the reaction Si2H6* + Br* → SiH3SiH2* + HBr* on Sc/Si-terminated ScSi(010) (axes c < a < b) by r2SCAN+rVV10//rev-vdW-DF2 (remark: the same calculation in rev-vdW-DF2 missed its lab check; no saddle, and the path may rise further) -> peak energy of the proposed reaction pathway with respect to the separately adsorbed reactants 3.25 eV